Simulation summary

exchange reaction MoHCl4(g) + AlH3(g) → MoH2Cl3(g) + AlH2Cl(g) by ωB97X-D3(BJ) → ΔSr(T = 298 K, P = 1 bar) 27.7 J/(mol K), change in zero-point energy on reaction 0.5 kJ mol⁻¹
gas-phase reaction of the precursor Rh(C2H4)(acac) with the co-reactant HBr, giving RhH(C2H4)(acac)Br by oxidative addition, acac: acetylacetonate by ωB97X-D3(BJ) → ΔSr(T = 298 K, P = 1 bar) -148.9 J/(mol K), change in zero-point energy on reaction 11.7 kJ mol⁻¹
ligand-exchange channel of the gas-phase YCl3 + SiH3N(CH3)2 reaction leading to Y(N(CH3)2)Cl2 + SiH3Cl by ωB97X-D3(BJ) → ΔSr(T = 298 K, P = 1 bar) -6.4 J/(mol K), change in zero-point energy on reaction -2.4 kJ mol⁻¹
exchange reaction WH2(CH3)4(g) + SiH4(g) → WH3(CH3)3(g) + SiH3CH3(g) by ωB97X-D3(BJ) → ΔSr(T = 298 K, P = 1 bar) 8.9 J/(mol K), change in zero-point energy on reaction 2.5 kJ mol⁻¹